Formula; Space group; Case; Theory; Remark; Result
Ga-Zn-O in the amorphous phase (Ga:Zn at. ratio 2:1); -; "O atom (bonded to 2 Ga and 1 Zn; 2.89 Å from the defect) at an O vacancy holding two H (charge 0; as two H on metals; the missing O was bonded to 2 Ga and 1 Zn; nearest metals Ga at 1.7 Å, Zn at 1.8 Å, Ga at 2.1 Å, Ga at 3.0 Å and Ga at 3.3 Å)"; HSE06 on r2SCAN geometries; "such values missed their lab check; a learned potential made the glass"; electric quadrupole coupling constant C_Q of the O-17 nucleus 5.02 MHz
β-Si3N4; P63/m; B on Si's site next to C on N's site, on the N site with 3 Si neighbours at a mean 1.74 Å, net spin 1 μB at charge -1 and 0 μB at charge -2, in a metastable form at charge -1; HISS; "the pair isn't bound at some charges; such values missed their lab check"; "E(q = -1, Req of q = -2) − E(q = -1, Req of q = -1) 0.85 eV; Huang–Rhys factor in charge state -1, starting from the geometry of charge state -2 9.8; ħΩ (charge -1, -1/-2 configuration coordinate) 78 meV; E(q = -2, Req of q = -1) − E(q = -2, Req of q = -2) 0.83 eV; Huang–Rhys factor in charge state -2, starting from the geometry of charge state -1 9.5; ħΩ (charge -2, -1/-2 configuration coordinate) 79 meV"
In-Zn-O in the amorphous phase (In:Zn at. ratio 1:1); -; "O atom (bonded to 1 In and 2 Zn; 3.36 Å from the defect) at an O vacancy (charge 0; the missing O was bonded to 1 In and 2 Zn; nearest metals Zn at 1.4 Å, Zn at 1.7 Å, In at 1.9 Å, Zn at 3.4 Å and Zn at 3.5 Å)"; HSE06 on r2SCAN geometries; "such values missed their lab check; a learned potential made the glass"; electric quadrupole coupling constant C_Q of the O-17 nucleus 4.60 MHz
bimolecular gas-phase exchange HfH2(CH3O)2 + SiH4 → HfH3(CH3O) + SiH3OCH3; -; -; ωB97M-V//ωB97X-D3(BJ); not checked against measurements; "ΔH of reaction at 298 K 118.9 kJ/mol; ΔGr at 1 bar and 100 °C 116.7 kJ/mol; ΔGr at 1 bar and 200 °C 115.5 kJ/mol; ΔGr at 1 bar and 300 °C 114.1 kJ/mol; ΔGr at 1 bar and 400 °C 112.6 kJ/mol"
Hf impurity at the Σ9 (221)[1-10] symmetric tilt grain boundary in body-centered cubic Mo; -; solute swapped for a Mo atom 3.2 Å from the plane of the boundary, one per 0.89 nm² of boundary area; r2SCAN meta-GGA; this method missed its lab check; impurity segregation energy with respect to the substitutional position in bulk Mo (negative = attractive) -0.01 eV
rhombohedral perovskite LaAlO3; -; Sn_Al center, minimum-energy configuration at every charge state; DD-r2SCAN; not checked against measurements; E(+/-) - E_VBM 5.98 eV
α-TeO2; -; Gd_Te center, μi = μi(pure element) for every species; HSE06 hybrid DFT; "the guest's 4f shell is frozen; not checked against measurements"; "defect formation energy E^f for a mid-gap Fermi level -6.86 eV; stable charge state q at midgap EF -1 e; E_f(q = +3, EF = E_VBM) -7.77 eV; E_f(q = +2, EF = E_VBM) -7.55 eV; E_f(q = +1, EF = E_VBM) -6.68 eV; E_f(q = -1, EF = E_VBM) -4.76 eV"
gas-phase dissociative ionization e⁻ + Htriaz → CH3CHNNNHCH(CH3)2⁺ + CH3 + 2 e⁻; -; parent molecule: 1,3-diisopropyltriazene; CCSD(T)//ωB97X-D3(BJ); -; 0 K thermochemical threshold energy 9.21 eV